Calculated properties

CaLaNi2In4 (space group Amm2); r2SCAN meta-GGA; mean interband ε2 from 800 to 2500 nm: 33
Ir2Sc5 (space group C2/c); r2SCAN meta-GGA; mean interband ε2 from 800 to 2500 nm: 34
Ru2La2I (space group P63/mmc); r2SCAN+rVV10; mean interband ε2 from 800 to 2500 nm: 18
YAl2 (space group P63/mmc); r2SCAN meta-GGA; mean interband ε2 from 800 to 2500 nm: 39
Pd2ScSi (space group Cmcm); r2SCAN meta-GGA; mean interband ε2 from 800 to 2500 nm: 26
IrRu3 (space group P63/mmc); r2SCAN meta-GGA; mean interband ε2 from 800 to 2500 nm: 38
Rh4Ni2Sc2B (space group I4/mmm); r2SCAN meta-GGA; mean interband ε2 from 800 to 2500 nm: 29
GaTi2Si3 (space group Amm2); r2SCAN meta-GGA; mean interband ε2 from 800 to 2500 nm: 27
Sc5BiSe4 (space group Immm); r2SCAN meta-GGA; mean interband ε2 from 800 to 2500 nm: 11
Rh2TiY (space group P4/mmm); r2SCAN meta-GGA; mean interband ε2 from 800 to 2500 nm: 33
AuNi2Ba2 (space group Immm); r2SCAN meta-GGA; mean interband ε2 from 800 to 2500 nm: 26
CaMnN3 (space group Cmcm); r2SCAN meta-GGA; mean interband ε2 from 800 to 2500 nm: 18
Al4InRhY (space group P4/mmm); r2SCAN meta-GGA; mean interband ε2 from 800 to 2500 nm: 20
SnPt9Y2 (space group P4/mmm); r2SCAN meta-GGA; mean interband ε2 from 800 to 2500 nm: 33
Hf3C2S (space group P63/mmc); r2SCAN meta-GGA; mean interband ε2 from 800 to 2500 nm: 32
ZnPuPN (space group R-3m); r2SCAN meta-GGA; mean interband ε2 from 800 to 2500 nm: 15
Al3Ni2Sr (space group Cmcm); r2SCAN meta-GGA; mean interband ε2 from 800 to 2500 nm: 33
AlCu2Pd8 (space group C2/m); r2SCAN meta-GGA; mean interband ε2 from 800 to 2500 nm: 50
Sr4CaAl9 (space group R-3m); r2SCAN meta-GGA; mean interband ε2 from 800 to 2500 nm: 33
Zr4C3 (space group C2/m); r2SCAN meta-GGA; mean interband ε2 from 800 to 2500 nm: 22
AlCu2Mg6 (space group Immm); r2SCAN meta-GGA; mean interband ε2 from 800 to 2500 nm: 85
GaIn4Ag15 (space group P4/mmm); r2SCAN meta-GGA; mean interband ε2 from 800 to 2500 nm: 22
Y8C3OSe3 (space group R-3m); r2SCAN meta-GGA; mean interband ε2 from 800 to 2500 nm: 9.3
Y4Zn3Sn (space group R-3m); r2SCAN meta-GGA; mean interband ε2 from 800 to 2500 nm: 24
SnPd2Sr (space group Pnma); r2SCAN meta-GGA; mean interband ε2 from 800 to 2500 nm: 24
Sn3PtPd12 (space group P4/mmm); r2SCAN meta-GGA; mean interband ε2 from 800 to 2500 nm: 58
TiNiSi-type SnPtLa; r2SCAN meta-GGA; mean interband ε2 from 800 to 2500 nm: 25
Ga5Mn2Zr (space group I4/mmm); r2SCAN meta-GGA; mean interband ε2 from 800 to 2500 nm: 34
Sc6P2S (space group P21/c); r2SCAN meta-GGA; mean interband ε2 from 800 to 2500 nm: 23
InAu6Mg (space group I4/mmm); r2SCAN meta-GGA; mean interband ε2 from 800 to 2500 nm: 30
AlZnZr4C2 (space group P-6m2); r2SCAN meta-GGA; mean interband ε2 from 800 to 2500 nm: 27
La2RhPd3As4 (space group P-4m2); r2SCAN meta-GGA; mean interband ε2 from 800 to 2500 nm: 35